TaNb4VC3 (P3m1), neutral Ta interstitial, 36-atom cell, from the pure elements by DFT-HSE06 (remark: doubtful: it includes the strain energy of another functional's geometry) -> defect formation enthalpy ΔH_f 7.49 eV